AlReO4 [P2/c] by r²SCAN => ΔH_f -2.3 eV per atom
Au1 Cu4 Gd1 [F4̄3m, no. 216] by r²SCAN => ΔH_f -0.3 eV per atom